crystal  case  functional  remark  log10 of the net rate per site in s⁻¹, ignoring competing reactions (250 °C)  log10 of the net rate per site in s⁻¹, ignoring competing reactions (400 °C)  log10 of the net rate per site in s⁻¹, ignoring competing reactions (550 °C)
amorphous SiO2 surface with an OH density of 4.1 nm⁻²  reaction O-H* + MoO2Cl2 → O-MoO2Cl* + HCl at a full inhibitor layer of trimethoxy(phenyl)silane (bound by SiPh(OMe)3 + H* → SiC8H11O2* + CH4O; 2.1 per nm²), less one molecule per cell,, 1.45 nm² cell, gas at 10 Pa  transition-state theory on r2SCAN+rVV10  not checked against measurements; one patch of a glass that a learned potential made; the reference layer relaxed to a lower form; the slab has a lower form; with estimated vibrations  1.2  0.8  0.6